{"formula": "MnWO4", "sg": "Cmcm", "xc": "r2SCAN+U", "sizes of spin moments (with spin-orbit coupling, Mn) [μB]": 4.20}
{"formula": "Sc₅HfCo₆", "sg": "Cmmm, orthorhombic", "xc": "DFT-r2SCAN", "sizes of spin moments (with spin-orbit coupling, Sc) [μB]": 0.35, "sizes of spin moments (with spin-orbit coupling, Hf) [μB]": 0.32, "sizes of spin moments (with spin-orbit coupling, Co) [μB]": 1.14, "net spin moment (with spin-orbit coupling) [μB per formula unit]": 2.03}
{"formula": "HfFe2Pd8", "sg": "C2/m", "xc": "DFT-r2SCAN", "sizes of spin moments (with spin-orbit coupling, Fe) [μB]": 3.45, "net spin moment (with spin-orbit coupling) [μB per formula unit]": 7.49}
{"formula": "Fe₃Ir", "sg": "P2/m, monoclinic", "xc": "DFT-r2SCAN", "sizes of spin moments (with spin-orbit coupling, Fe) [μB]": 2.99, "sizes of spin moments (with spin-orbit coupling, Ir) [μB]": 0.86, "net spin moment (with spin-orbit coupling) [μB per formula unit]": 9.48}
{"formula": "MgCm₂VO₆", "sg": "C2/m, monoclinic", "xc": "r2SCAN+U", "sizes of spin moments (with spin-orbit coupling, Cm) [μB]": 6.23, "sizes of spin moments (with spin-orbit coupling, V) [μB]": 0.78, "net spin moment (with spin-orbit coupling) [μB per formula unit]": 1.00}
{"formula": "Nb₂RhPt₉", "sg": "P4/mmm, tetragonal", "xc": "DFT-r2SCAN", "sizes of spin moments (with spin-orbit coupling, Rh) [μB]": 0.58}
{"formula": "Li₈ReO₆", "sg": "R3̄, rhombohedral", "xc": "DFT-r2SCAN", "sizes of spin moments (with spin-orbit coupling, Re) [μB]": 1.47}
{"formula": "Ce₇Pt₃", "sg": "P6₃mc, hexagonal", "xc": "DFT-r2SCAN", "sizes of spin moments (with spin-orbit coupling, Ce) [μB]": 0.97}
{"formula": "Cs₂LiCmAt₆", "sg": "Fm3̄m, cubic", "xc": "r2SCAN+rVV10", "sizes of spin moments (with spin-orbit coupling, Cm) [μB]": 6.67}
{"formula": "NaGaNpO₅", "sg": "C2/c, monoclinic", "xc": "r2SCAN+U", "sizes of spin moments (with spin-orbit coupling, Np) [μB]": 0.97}
{"formula": "KTl₂ReF₈", "sg": "P2/m, monoclinic", "xc": "DFT-r2SCAN", "sizes of spin moments (with spin-orbit coupling, Re) [μB]": 0.87}
{"formula": "CrIr", "sg": "Pnma, orthorhombic", "xc": "DFT-r2SCAN", "sizes of spin moments (with spin-orbit coupling, Cr) [μB]": 2.44}
{"formula": "NiRh6Pt", "sg": "C2/m", "xc": "DFT-r2SCAN", "sizes of spin moments (with spin-orbit coupling, Ni) [μB]": 0.94}
{"formula": "Fe₂TaIn", "sg": "Fm3̄m, cubic", "xc": "DFT-r2SCAN", "sizes of spin moments (with spin-orbit coupling, Fe) [μB]": 2.34}
{"formula": "Ra₂La₂MnW₂O₁₂", "sg": "R3̄m, rhombohedral", "xc": "r2SCAN+U", "sizes of spin moments (with spin-orbit coupling, Mn) [μB]": 4.11}
{"formula": "Hf₃Co₈Ga", "sg": "R3m, rhombohedral", "xc": "DFT-r2SCAN", "sizes of spin moments (with spin-orbit coupling, Hf) [μB]": 0.26, "net spin moment (with spin-orbit coupling) [μB per formula unit]": 9.28}
{"formula": "Ta5MnRu6", "sg": "Immm", "xc": "DFT-r2SCAN", "sizes of spin moments (with spin-orbit coupling, Mn) [μB]": 3.99, "sizes of spin moments (with spin-orbit coupling, Ru) [μB]": 0.36, "net spin moment (with spin-orbit coupling) [μB per formula unit]": 5.89}
{"formula": "Cs₂CmNb₂O₇", "sg": "Cmcm, orthorhombic", "xc": "DFT-r2SCAN", "sizes of spin moments (with spin-orbit coupling, Cm) [μB]": 6.26}
{"formula": "Eu₆TaO₁₂", "sg": "R3̄, rhombohedral", "xc": "DFT-r2SCAN", "sizes of spin moments (with spin-orbit coupling, Eu) [μB]": 5.85, "net spin moment (with spin-orbit coupling) [μB per formula unit]": 34.87}
{"formula": "K2ReI6", "sg": "P21/c", "xc": "r2SCAN+rVV10", "sizes of spin moments (with spin-orbit coupling, Re) [μB]": 2.06}
{"formula": "Tl₅Nb₂Cl₁₂", "sg": "C2/m, monoclinic", "xc": "r2SCAN+rVV10", "sizes of spin moments (with spin-orbit coupling, Nb) [μB]": 0.26}
{"formula": "CsFePuS3", "sg": "P21/m", "xc": "r2SCAN+rVV10", "sizes of spin moments (with spin-orbit coupling, Fe) [μB]": 3.22, "sizes of spin moments (with spin-orbit coupling, Pu) [μB]": 4.39, "sizes of spin moments (with spin-orbit coupling, S) [μB]": 0.12, "net spin moment (with spin-orbit coupling) [μB per formula unit]": 0.86}
{"formula": "AgRhIrO₆", "sg": "P3̄1c, trigonal", "xc": "DFT-r2SCAN", "sizes of spin moments (with spin-orbit coupling, Rh) [μB]": 0.40, "sizes of spin moments (with spin-orbit coupling, Ir) [μB]": 0.48}
{"formula": "TaCrRh₆", "sg": "P4/mmm, tetragonal", "xc": "DFT-r2SCAN", "sizes of spin moments (with spin-orbit coupling, Cr) [μB]": 2.76}